First-principles data

| compound | symmetry | case | method | remark | result |
|---|---|---|---|---|---|
| indium gallium oxide (amorphous, 1 In per 2 Ga) | - | O atom (neighbours Ga at 1.78 Å (which has 4 O), Ga at 1.79 Å (4 O); 3.12 Å from the defect) at an O vacancy (charge +2; the missing O was bonded to 2 In and 1 Ga; nearest metals In at 2.2 Å, In at 2.3 Å, Ga at 2.8 Å, Ga at 3.3 Å and Ga at 3.5 Å) | r²SCAN ΔSCF | not checked against measurements; a learned potential made the glass; includes a lasting rearrangement of the glass; without the cell's charged background, about 0.2 eV higher per unit of positive charge | core-level O 1s binding-energy shift (relative to its element's mean in the defect-free film) -0.44 eV |
| HCOOH* on Ru(0001) with C5H5 preadsorbed at 1.3 nm⁻² | - | lateral cell area: 1.59 nm² | optB88-vdW//rev-vdW-DF2 | the same calculation in rev-vdW-DF2 missed its lab check on clean surfaces; the clean surface's cell may differ in width | change in adsorption energy from the clean surface (positive if weaker) -0.01 eV |
| InGaZnO4 (amorphous, surface OH: 6.9 nm⁻²) | - | band of the O-H stretch of OH bonded to Ga (one mode per cell) at the reacting site before the step O-AlCl2* + H2O → O-AlCl(OH)* + HCl (earlier: AlCl3 monomer binds at O-H and loses Cl as HCl), A_cell = 1.2 nm² | r²SCAN+rVV10 | such values missed their lab check in r2SCAN+rVV10; one small patch, and a learned potential made the glass | harmonic wavenumber 3808 cm-1; anharmonic wavenumber (Morse estimate) 3622 cm-1; harmonic wavenumber with D in place of H 2772 cm-1 |
| Co | Fm-3m | A step (close-packed, with a square microfacet) on the (111) surface, unreconstructed, one layer high, from the vicinal (335) surface with terraces 7.8 Å wide | PBEsol | - | lowering of the step energy by relaxation (per period) 29 meV; number of missing neighbours per period (within 2.94 Å, beyond the terraces') 2; step period 2.45 Å; step height 2.00 Å |
| Mo(110), with half a layer of O in threefold hollows (2×1) | - | C atom (in C6H14N; bonded to 3 H and C; one of 4 alike) of the adsorbed product of the step SiH3(NiPr2) → SiH3* + NiPr2*, coverage 0.89 per nm² | RPBE ΔSCF on r²SCAN+rVV10 geometries | not checked against measurements; the product may have lower forms | core-level C 1s binding-energy shift (relative to C bonded to 3 H and C in gaseous SiH3(NiPr2), after adding the adsorbate-free surface's work function) -1.03 eV |
| indium zinc oxide (amorphous, 1 In per 1 Zn) | - | O atom (bonded to 3 In and 1 Zn; 3.81 Å from the defect) at an O vacancy (charge +2; the missing O was bonded to 2 In and 2 Zn; nearest metals Zn at 2.1 Å, Zn at 2.2 Å, In at 2.3 Å, In at 2.8 Å and In at 3.3 Å) | r²SCAN | not checked against measurements; a learned potential made the glass; without the cell's charged background, about 0.2 eV higher per unit of positive charge; with the core hole its sign may differ | initial-state O 1s binding-energy shift (relative to its element's mean in the defect-free film) 0.06 eV; initial-state O 1s binding-energy shift (relative to the same atom without the defect) 0.41 eV |
| monoclinic Ga2O3 | - | pair made of a vacant O site and Ga-site Ti, CN(Ga site) = 6 O at 2.00 Å on average, CN(O site) = 3 Ga at 1.87 Å on average, total moment 1 μ_B in the +2 charge state and 0 μ_B in the +1 charge state, using the metastable structure of the +2 charge state | HSE06 | one charge is never the lowest (negative U); the pair isn't bound at some charges | transition level above valence band (+2/+1) 1.65 eV; transition level below conduction band (+2/+1) 2.56 eV |
| HfZrO4 | Pc | W on Hf's site next to interstitial H, net spin 2 μB at charge +1 and 1 μB at charge 0, in a metastable form at charge +1 | HISS | a lower electronic state was found; such values missed their lab check | relaxation energy (charge +1, from the geometry of charge 0) 3.64 eV; relaxation energy (charge 0, from the geometry of charge +1) 2.14 eV |
| SiH2I adsorbed on the Si-terminated CoSi2(111) surface pre-covered by 5.4 Co nm⁻² | - | lateral cell area: 1.12 nm² | RPBE//rev-vdW-DF2 | the same calculation in rev-vdW-DF2 missed its lab check on clean surfaces | formation energy (against SiH4(g), HI(g) and H2(g)) -2.65 eV; change in adsorption energy from the clean surface (positive if weaker) -1.56 eV |
| Ta2Si | I4/mcm, No. 140 | isolated [100] nanowire with a diameter of 0.45 nm, made, 6 atoms/cell, cell formula Ta4Si2 | RPBE on rescaled r²SCAN geometries | - | density of states at the Fermi level 1.11 states/(eV atom) |
| Ge(100)-(2×1), with one H on each dimer atom | - | etch step (*Ge)GeF3 + F(g) → *Ge• + GeF4(g) (F• breaking the last Ge-Ge back bond; once the site has reacted with 2 HF), 1.28 nm² cell | HSE06-D3(BJ)//r²SCAN+rVV10 | this method missed its lab check on barriers; a barrierless path may exist; its electronic state is in doubt; semilocal DFT tends to lower or remove radicals' barriers | activation barrier (from the start of the path) 0.14 eV; transition-state energy (relative to the separated reactants) -2.59 eV; reverse barrier (from the adsorbed products) 0.20 eV; overall barrier (largest rise from any state to a later one, desorption included) 0.38 eV |
| beta-Si3N4 | P63/m | Y on Si's site, charge -2, spin 1/2, about Cs symmetry, nucleus: Si with 4 N at 1.72 to 1.73 Å, 7.54 Å from the atom with the most spin | HSE06 | this charge is never the stable one; the isotropic part lacks core polarization | principal ²⁹Si hyperfine value (smallest in size) -9.58 MHz; principal ²⁹Si hyperfine value (middle in size) -9.67 MHz; principal ²⁹Si hyperfine value (largest in size) -11.3 MHz |
| OH-terminated α-cristobalite SiO2(101) with 4.9 OH nm⁻² as single silanols | - | reaction Ta-O-H* + LaCp3 → Ta-O-La(C5H5)2* + CpH (next cycle's ligand exchange; following O-H* + TaCl5 → O-TaCl4* + HCl and then O-TaCl4* + H2O → O-TaCl3(OH)* + HCl and then O-TaCl3(OH)* + H2O → O-TaCl2(OH)2* + HCl and then O-TaCl2(OH)2* + H2O → O-TaCl(OH)3* + HCl and then O-TaCl(OH)3* + H2O → O-Ta(OH)4* + HCl; the grafted Ta is bonded to one O and one OH of the surface), lateral cell size 1.63 nm² | r²SCAN+rVV10 | this method missed its lab check on barriers | activation barrier (from the adsorbed state) 0.33 eV; transition-state energy (relative to the separated reactants) -1.30 eV; reverse barrier (from the adsorbed products) 0.36 eV; overall barrier (largest rise from any state to a later one, desorption included) 0.79 eV |
| amorphous In-Ga-Zn-O (In:Ga:Zn = 4:1:1) | - | O atom (bonded to 3 In and 1 Zn at 2.05 to 2.32 Å), quenched structure 7, no defects | HSE06 on r²SCAN geometries | such values missed their lab check; a learned potential made the glass | quadrupole coupling C_Q of ¹⁷O -1.66 MHz |
| OH-terminated 4H-SiC(0001), one OH per outermost Si atom | - | ordered monolayer of the aminosilane C15H36N2Si (O-H* + R-SiMe2(NMe2) → O-SiMe2R* + HNMe2, R = 11-aminoundecyl), molecules packed at 3.05 per nm², 1 to a cell | optB88-vdW on rev-vdW-DF2 geometries | not checked against measurements; on the hexagonally stacked one of this polytype's two terraces | reaction energy per molecule (from the uncoated surface and the gas, negative if favourable) -1.48 eV |
| CH3CH2I* → CH3CHI* + H* on Rh(111) precovered with 9.9 CO/nm² | - | lateral cell area: 1.01 nm² | RPBE//rev-vdW-DF2 | - | energy of the transition state relative to the gas-phase reactant 2.58 eV |
| SiHCl3 adsorbed on the N(CH3)2-precovered Si-terminated TaSi2(10-12) surface (3.9 N(CH3)2/nm²) | - | lateral cell area: 1.53 nm² | rev-vdW-DF2 | this method missed its lab check on clean surfaces | adsorption energy (negative if bound) -0.34 eV |
| amorphous In-Ga-Zn-O (In:Ga:Zn = 3:2:1) | - | metal with a share of the trapped electrons at an O vacancy holding one H (charge -1; with two electrons trapped on metals) | LAK ΔSCF on r²SCAN geometries | not checked against measurements; a learned potential made the glass; most sites may ionize in a larger cell; some sites include a lasting rearrangement of the glass; most sites are probably less stable than at charge +1 | scatter (1σ) of the core-level Ga 2p binding-energy shift (over 18 sites where that is Ga) 0.30 eV; scatter (1σ) of the core-level In 3d binding-energy shift (over 39 sites where that is In) 0.30 eV |
| bare GaN(10-10) surface | - | ordered monolayer of the phosphonic acid C12H27O3P (R-PO(OH)2 → RPO3H* + H*, R = dodecyl, H* on a surface anion) | optB88-vdW on rev-vdW-DF2 geometries | not checked against measurements; a small difference, which magnifies errors; at one density or more, protons moved, so the layer isn't quite the equation's product | reaction energy per added molecule (on going from 2.43 to 3.04 per nm², negative if favourable) -6.9 eV; reaction energy per added molecule (on going from 3.04 to 4.06 per nm², negative if favourable) -3.4 eV |
| monoclinic HfO2 (-111) surface after fluorination (18.3 × 10¹⁴ F atoms/cm²) | - | surface Hf atom (bonded to 5 F and 3 O; 2.1 Å below the adsorbate-free surface's top heavy atom; one of 2 alike) beside intact adsorbed TiCl4, adsorption density 0.76 nm⁻² | PBEsol ΔSCF on r²SCAN+rVV10 geometries | its lab check passed, but had no case like this; the surface is metastable, as it has a lower form; partly dissociated, with a bond stretched by over 18%; a bond of the surface opens; less sure for a transition metal in a compound | core-level Hf 4f7/2 binding-energy shift (relative to the substrate's own line) 0.44 eV |
| substitutional N on an O site near the amorphous Al2O3/amorphous InGaZn4O7 interface | - | d = 0.0 Å from interface 1 into a-Al2O3, first shell 2 Al / 2 Zn | HSE06 | one site in one model; this method missed its lab check | isotropic N-14 hyperfine coupling of the atom with the most spin (charge state 0) 26.0 MHz |
| Ga3AlP4 | P-43m, No. 215 | Cr interstitial, chemically ordered alloy, elemental reservoirs (Δμ_i = 0 for all species) | r²SCAN with HSE06 band edges | a lower state may be missing; not checked against measurements | formation energy with Fermi level in mid gap 1.92 eV; most stable charge with Fermi level in mid gap 1 e |
| Al3Zr | I4/mmm, No. 139 | isolated [100] nanowire with a diameter of 0.47 nm, made, Strukturbericht D0₂₃, 4 atoms per translational repeat, stoichiometry Al3Zr, at 300 K, longitudinal current | PBEsol on rescaled r²SCAN geometries | not checked against measurements; functionals differ widely on its moments | ballistic conductance (Fermi level shifted by -0.2 eV) 3.95 G₀; ballistic conductance (Fermi level shifted by -0.1 eV) 3.12 G₀; ballistic conductance (Fermi level shifted by +0.1 eV) 2.64 G₀; ballistic conductance (Fermi level shifted by +0.2 eV) 1.83 G₀ |
| adsorbate-free Ir(111) | - | N atom (bonded to 2 H and C, and to Ir of the surface) of intact adsorbed tBuNH2, adsorption density 0.98 nm⁻² | RPBE ΔSCF on r²SCAN+rVV10 geometries | its lab check passed, but had no case like this | core-level N 1s binding energy (from the Fermi level, calibrated to one measured line) 399.57 eV |